First-principles data

According to DFT-r2SCAN, vacancy-assisted Co migration in tungsten disilicide [I4/mmm] (on the Si sublattice, in a pair with one Si vacancy) has a Bader charge of Co (in the lowest state) of 0.12 e, a magnetic moment of Co (in the lowest state) of 1.87 μB, a relaxation volume (in the lowest state) of -1.2 Å³, a shortest Co-Si distance (in the lowest state) of 2.46 Å and a shortest Co-W distance (in the lowest state) of 2.55 Å. According to r2SCAN+rVV10, the etch step *NbBr3 + *Br → NbBr4(g) (the Nb is an adatom, and takes Br from the terrace) on Nb(110) with a terrace Br coverage of 3.3 nm⁻² (cell area 1.23 nm²) (remark: other bonds change too; the open-shell product is less sure) has a zero-point correction to the reaction energy (to the separated products) of -0.03 eV. At the RPBE on r2SCAN geometries level, vacancy-assisted Na migration in zirconium nitride [Fm-3m] (substitutional on the Zr site, paired with a Zr vacancy, chemical potentials limited by the elemental phases or spontaneous vacancy formation, competing compounds neglected) (remark: the same calculation in r2SCAN missed its lab check; diffusion in real samples may be far faster) shows an activation energy of diffusion with equilibrium vacancies (Zr-rich) of 5.59 eV and an activation energy of diffusion with equilibrium vacancies (N-rich) of 3.62 eV. According to r2SCAN on r2SCAN+rVV10 geometries, a surface O atom (bonded to 2 H and In; donating an H bond to Cl, donating an H bond to O; 0.3 Å above the adsorbate-free surface's top heavy atom) beside intact adsorbed HfCl4 on amorphous InGaZnO4 surface with OH at an areal density of 6.9 nm⁻² (adsorbate coverage of 0.86 per nm²) (remark: one small patch, and a learned potential made the glass; the surface is metastable, as it has a lower form; a bond of the surface opens) has a Bader charge of O (ground state) of -1.34 e and a Bader charge of O (with the core hole, counting its charge) of -0.85 e. According to HSE06 on r2SCAN geometries, an O atom (bonded to 3 Ga; 2.89 Å from the defect) at an O vacancy holding one H (charge +1; as H on metal; the missing O was bonded to 3 Ga; nearest metals Ga at 1.9 Å, Ga at 2.2 Å, Ga at 2.3 Å, Ga at 3.3 Å and Ga at 3.7 Å) in amorphous-phase Ga2O3 (remark: such values missed their lab check; a learned potential made the glass) has a quadrupole coupling C_Q of ¹⁷O of 5.66 MHz. At the DFT-r2SCAN level, the N_O defect in baddeleyite-type hafnia (O site, CN = 3 (Hf), d_avg = 2.08 Å, M = 1 μB (q = +2), 0 μB (q = +1), metastable at q = +1) (remark: it has rearranged away from the named sites; one charge is never the lowest (negative U); the host also self-traps holes; from an extrapolated curve; such barriers missed their lab check, and real ones can be far lower) shows a classical capture barrier from the configuration-coordinate curves (hole capture at charge +1) of 0.01 eV and a Marcus capture barrier (hole capture at charge +1) of 0.00 eV. At the DFT-r2SCAN level, an O atom (neighbours Zn at 1.90 Å (which has 3 O), Zn at 2.01 Å (4 O), Zn at 2.05 Å (4 O), In at 2.26 Å (5 O); 2.4 Å from the defect) at an O vacancy (charge +1; the missing O was bonded to 1 In, 1 Ga and 2 Zn; nearest metals Zn at 1.8 Å, Zn at 2.1 Å, In at 2.1 Å, Ga at 2.4 Å and Zn at 3.5 Å) in a-InGaZnO (In:Ga:Zn = 1:1:2) (remark: a learned potential made the glass; it may ionize in a larger cell; this form is never the stable one in HSE06) shows a net s spin on the atom (in its PAW sphere) of 0.008 electrons and a net p spin on the atom (in its PAW sphere) of 0.068 electrons. According to DFT-PBEsol, Ca substituting for Al at the (01-12) twin boundary in corundum Al2O3 (charge state -1, one solute atom per 0.98 nm²) (remark: not checked against measurements; no finite-size charge correction) has a segregation energy from a substitutional site in bulk Al2O3 (negative if bound) (most stable site) of -1.04 eV. According to PBE0-D3(BJ)//ωB97X-D3(BJ), dissociative ionization of gaseous GeCl(OH) by electron impact to give GeCl + OH⁺ + 2 e⁻ (remark: not checked against measurements) has a thermochemical threshold energy at 0 K of 17.29 eV. According to rev-vdW-DF2, Ru(PF2)2(PF3) on Ru(0001) (remark: a ligand is bound by another atom than usual) has a shortest bond from adsorbate Ru to surface Ru of 2.65 Å, a shortest bond from adsorbate P to surface Ru of 2.17 Å, a longest F-P bond length within the adsorbate of 1.70 Å, a Ru-F bond length within the adsorbate of 2.25 Å and a Ru-P bond length within the adsorbate of 2.25 Å. According to harmonic transition-state theory on optB88-vdW//rev-vdW-DF2, the reaction CCHCHCHC* → CHCHCHC* + C* on Si-terminated ZrSi2(021) (axes c < a < b) (remark: the same calculation in rev-vdW-DF2 missed its lab check on barriers) has a log10 of the forward rate constant in s⁻¹ (200 °C) of 3.5, a log10 of the forward rate constant in s⁻¹ (300 °C) of 5.1, a log10 of the forward rate constant in s⁻¹ (400 °C) of 6.2 and a log10 of the backward rate constant in s⁻¹ (300 °C, per site at unit coverages) of 0.7. According to rev-vdW-DF2, the decomposition of CH3CH* to CH3C* and H* on the Sc/Si-terminated (010) surface of ScSi indexed with c < a < b (remark: not checked against measurements) has a reaction energy (each species adsorbed separately) of -0.34 eV. At the DFT-r2SCAN level, an O atom (bonded to 1 Ga and 2 Zn; 2.75 Å from the defect) at an O vacancy holding two H (charge +2; as one H on metal and a hydroxyl; the missing O was bonded to 1 In and 3 Zn; nearest metals In at 2.0 Å, Zn at 2.1 Å, Zn at 2.3 Å, Zn at 2.8 Å and Zn at 3.1 Å) in a-InGaZnO (In:Ga:Zn = 3:1:1) (remark: not checked against measurements; a learned potential made the glass; without the cell's charged background, about 0.2 eV higher per unit of positive charge; with the core hole its sign may differ) shows an initial-state O 1s binding-energy shift (relative to its element's mean in the defect-free film) of 0.10 eV and an initial-state O 1s binding-energy shift (relative to the same atom without the defect) of 0.31 eV. According to HSE06 + Boltzmann transport with a constant relaxation time, intermetallic ZrAu3 [Pmmn] (r2SCAN-relaxed structure, a < c < b) (remark: the same calculation in r2SCAN missed its lab check on Hall coefficients for a constant mean free path; the mean Hall coefficient's sign depends on the scattering that is assumed; so anisotropic that a polycrystal's value can lie far from the mean) has an ordinary weak-field Hall coefficient at 295 K (negative if electron-like) (field along a) of -2.98 ×10⁻¹⁰ m³/C, an ordinary weak-field Hall coefficient at 295 K (negative if electron-like) (field along b) of -1.08 ×10⁻¹⁰ m³/C, an ordinary weak-field Hall coefficient at 295 K (negative if electron-like) (field along c) of -1.65 ×10⁻¹⁰ m³/C and an ordinary weak-field Hall coefficient at 295 K (negative if electron-like) (averaged over directions) of -1.90 ×10⁻¹⁰ m³/C. According to LAK on r2SCAN geometries, an O atom (bonded to 4 In; 3.27 Å from the defect) at an O vacancy (charge 0; the missing O was bonded to 3 In and 1 Zn; nearest metals Zn at 1.5 Å, In at 2.0 Å, In at 2.4 Å, In at 2.7 Å and In at 3.4 Å) in amorphous In-Ga-Zn oxide (In:Ga:Zn = 3:1:2) (remark: such values missed their lab check; a learned potential made the glass; includes a lasting rearrangement of the glass) has a quadrupole coupling C_Q of ¹⁷O of -1.42 MHz. According to DFT-HSE06, interstitial carbon close to the interface of SiO2 with the (11-20) face of 4H-SiC (6.4 Å into the 4H-SiC from interface 1, bonded to 1 C + 2 Si at charge +2, bonded to 1 C + 3 Si at charge -2) (remark: one site in one model) has a net spin moment (charge state -2) of 0.00 μB, a length of the C atom's shortest bond, to C (charge state -2) of 1.466 Å and an intrinsic atomic orbital (IAO) charge of the C atom (charge state -2) of -0.98 e. According to r2SCAN+rVV10, (N,N'-diisopropylacetamidinato)copper dimer adsorbed on bare Cu(111) (coverage 0.67 per nm², intact) (remark: this method missed its lab check) has an adsorption energy (negative if bound) of -2.84 eV. At the RPBE//rev-vdW-DF2 level, SiBrI3* → SiI3* + Br* on the Si-terminated tetragonal MoSi2(112) surface shows an energy of the transition state relative to the gas-phase reactant of 0.40 eV. According to DFT-HSE06, Y on Si's site in zinc-blende SiGe [F-43m] (an ordered alloy, net spin 1 μB at charge 0 and 0 μB at charge -1) (remark: such barriers missed their lab check, and real ones can be far lower) has a Marcus capture barrier (hole capture at charge -1) of 0.03 eV. At the ωB97M-V//ωB97X-D3(BJ) level, the dissociative attachment process e + HfF3 → F⁻ + HfF2 in the gas phase (remark: not checked against measurements; the spin-orbit correction may lower a closed shell slightly too much) shows a thermochemical threshold energy at 0 K of 3.24 eV. According to scalar-relativistic r2SCAN, the isolated neutral F–Re diatomic system (lowest-energy state found, ratio of the interatomic potential to the unscreened nuclear repulsion) (remark: not checked against measurements; lacks spin-orbit coupling, which matters here) has a screening function (1.4 Å apart) of 0.000390, a screening function (1.5 Å apart) of -0.000158 and a screening function (1.6 Å apart) of -0.000509. According to DFT-r2SCAN, the Al_Ir–Al_Ir defect pair in iridium [Fm-3m] (108-site cell, d_pair = 3.83 Å, site-to-site distance 3.85 Å, 4 host neighbors in common) (remark: this method missed its lab check on indium's pairs in Cu and Ag) has a binding energy (positive if they attract) of -0.142 eV. At the ωB97M-V//ωB97X-D3(BJ) level, a ligand-exchange intermediate for NbI5(g) + AlCl3(g) → NbClI4(g) + AlCl2I(g) (total spin 0, having both the existing and the new bonds) (remark: not checked against measurements) shows an enthalpy at 298 K relative to the separated reactants of -88.8 kJ/mol. According to LAK on r2SCAN geometries, a Ga atom (neighbours O at 1.86, 1.89, 1.89 and 1.93 Å; H at 1.82 Å; nearest metal Zn at 2.87 Å; 1.82 Å from the defect) at an O vacancy holding two H (charge +2; as one H on metal and a hydroxyl; the missing O was bonded to 1 In and 3 Zn; nearest metals Zn at 1.7 Å, Zn at 2.2 Å, Zn at 2.2 Å, In at 2.5 Å and Zn at 3.0 Å) in amorphous In-Ga-Zn oxide (In:Ga:Zn = 2:1:3) (remark: such values missed their lab check; a learned potential made the glass) has a quadrupole coupling C_Q of ⁷¹Ga of -9.6 MHz and a field-gradient asymmetry η of 0.44.